1. LiSn2As3 (Cc): r2SCAN net moment 0.00 μB per atom
2. LaAu11Ga (C2/m): r2SCAN net moment 0.00 μB per atom
3. Al6C3N2 (C2/m): r2SCAN net moment 0.00 μB per atom
4. Ba2VN3 (Cmce): r2SCAN net moment 0.00 μB per atom
5. PbOsO3 (Fd-3m): r²SCAN+rVV10 net moment 0.00 μB per atom
6. Ti3CdC2 MAX phase: r2SCAN net moment 0.00 μB per atom
7. Cu3In3O8 (P2_1/c): r2SCAN net moment 0.00 μB per atom
8. TiGe2 (P6_222): r2SCAN net moment 0.00 μB per atom
9. Fe2Ga (Pnma): r2SCAN net moment 1.67 μB per atom
10. Hf3Pd4As4 (Pm): r2SCAN net moment 0.00 μB per atom
11. Pm4HgSe3 (I4/mmm): PBEsol (remark: 4f moments left out) net moment 0.00 μB per atom
12. Ca5Pt3 (I4/mcm): r²SCAN+rVV10 net moment 0.00 μB per atom
13. Ag8Hg3Ge4MoO16 (C2): r2SCAN net moment 0.00 μB per atom
14. In4PbBi4 (I4/m): r²SCAN+rVV10 net moment 0.00 μB per atom
15. AgAu31S16 (R-3m): B3LYP net moment 0.00 μB per atom
16. Sc6Mg2O (Fm-3m): r2SCAN (remark: the magnetic order is undecided) net moment 0.12 μB per atom
17. pyrochlore Cd2Sb2O7: HSE06 net moment 0.00 μB per atom
18. Sr7W16SbO48 (P1): HSE06 (remark: the magnetic order is undecided) net moment 0.01 μB per atom
19. Sr8Cu7ZnF32 (Immm): r²SCAN+U (remark: the magnetic order is undecided) net moment 0.02 μB per atom
20. CuHg2GaS4 (I-4): r2SCAN net moment 0.00 μB per atom
21. Nb5Ga2Sn (Fmmm): r2SCAN net moment 0.00 μB per atom
22. MgHfN2 (I4_1/amd): r²SCANh net moment 0.00 μB per atom
23. Mo2BC (Cmcm): PBEsol net moment 0.00 μB per atom
24. γ-TiAl (P4/mmm): r2SCAN (remark: the magnetic order is undecided) net moment 0.00 μB per atom
25. VMo2 (C2/m): r2SCAN net moment 0.00 μB per atom
26. CuPS (Pnma): r²SCAN+rVV10 net moment 0.00 μB per atom
27. ordered Mg0.2Hg0.8Te (I-4): r2SCAN net moment 0.00 μB per atom
28. KBaBiWO6 (F-43m): r²SCAN+rVV10 net moment 0.00 μB per atom
29. FeNiSi (Pnma): r2SCAN net moment 0.00 μB per atom
30. KVN2 (Pbca): r2SCAN net moment 0.00 μB per atom
31. LaCoIn4 (Cmcm): r2SCAN net moment 0.00 μB per atom
32. CaTaRh2 (P4/mmm): r2SCAN net moment 0.00 μB per atom